- La4AgAu (No. 124), 197Au Mössbauer effect: r²SCAN field gradient's asymmetry (Au) 0.00
- Ag6SnTe4 (No. 42), 119Sn Mössbauer effect: r2SCAN+rVV10 field gradient's asymmetry (Sn) 0.39
- Fe3Co4Ir (No. 123): r²SCAN field gradient's asymmetry (Co) 0.13, field gradient Vzz (Ir) 1.99 ×10²¹ V/m², field gradient's asymmetry (Ir) 0.00
- BaPtSb2 (No. 63): r2SCAN+rVV10 field gradient's asymmetry (Ba) 0.60, field gradient Vzz (Pt) 3.02 ×10²¹ V/m², field gradient's asymmetry (Pt) 0.21
- Pd2Pt6Al (No. 136): r²SCAN field gradient's asymmetry (Pd) 0.60, highest NQR line (Pd) 4.99 MHz
- CoRuIr3 (No. 12): r²SCAN field gradient's asymmetry (Ru) 0.68
- YbAgAuSi2 (No. 119): r²SCAN field gradient's asymmetry (Si) 0.50
- Sr3Pd2Au9 (No. 71): r²SCAN field gradient's asymmetry (Pd) 0.16